Compound	Space group	Case	Method	Remark	Energy of formation [eV per atom]
VMo	Pm-3m, cubic	1/1 superlattice	revTPSS	-	-0.13
ZrCu2Ga	Fm-3m	-	r²SCAN+rVV10+SOC	-	-0.34
SrMgCu	P4/nmm	-	PBEsol	-	-0.03
Ir2ZnAl	P4/mmm, tetragonal	-	BLYP	-	-0.62
Sr2AlNbO6	P4/mmm, tetragonal	-	r2SCAN	-	-3.24
LaAu2B2C	I4/mmm, tetragonal	-	r2SCAN	-	-0.31
Zn2Ga2Sn2BiSb5	C2, monoclinic	-	PET-OMat-S (machine-learned potential)	-	-0.03
Pt3Se8	R-3	-	MACE-MPA-0 (machine-learned potential)	-	-0.24
Au2Ag3	R-3m, rhombohedral	-	r²SCAN+rVV10	-	-0.05
orthorhombic CuGeO3	-	-	HSE06	not the ground state; doubtful: it includes the strain energy of another functional's geometry	-1.32
Ba4TeSeH4	Cmmm, orthorhombic	-	r2SCAN	-	-1.25
Rb2K2BeAsP	R3m, rhombohedral	-	LDA	-	-0.40
CaSn2Sb	P4/mmm, tetragonal	-	r2SCAN	-	-0.39
Sn3PO4F3	R3, rhombohedral	-	LDA	doubtful: it includes the strain energy of another functional's geometry	-2.23
ordered YSc0.5Ga0.5N2	Pmmm, orthorhombic	-	vdW-DF3-opt1	doubtful: it includes the strain energy of another functional's geometry	-1.44
RuCu4Al5	P4/m	-	LDA	-	-0.36